Calculated properties

With r²SCAN+rVV10, we obtain for triclinic C12H14N2O3S3 [P-1] an effective mass of holes in a direction inclined at 23° to [110] of 2.5 mₑ, an effective mass of holes in a direction inclined at 6° to [1−10] of 3.5 mₑ and a hole effective mass at 8 degrees from the direction perpendicular to the ab plane of 20 mₑ.

Calculations on monoclinic CrSrCsO4 [P21/m] with r²SCAN+U yield an effective mass of holes in the b direction of 3.8 mₑ and a mh at 8° to [001] of 13 mₑ.